First-principles data

ZnMo2O4 (Fd-3m) by r²SCAN+U -> volume 12.0 Å³ per atom